According to DFT-r2SCAN, a Zn atom (bonded to 6 O; 3.46 Å from the defect) at an O vacancy (charge +2; the missing O was bonded to 2 In and 2 Ga; nearest metals Ga at 2.0 Å, Ga at 2.3 Å, In at 2.5 Å, In at 2.5 Å and Ga at 3.0 Å) in a-InGaZnO4 obtained at a quenching rate of 3 K ps⁻¹ (remark: not checked against measurements; a learned potential made the glass; without the cell's charged background, about 0.2 eV higher per unit of positive charge; with the core hole its sign may differ) has an initial-state Zn 1s core-level shift (CLS) from the mean Zn binding energy in the defect-free film of -0.37 eV and a Zn 1s BE shift (initial state only, same atom, defective minus pristine) of -0.23 eV.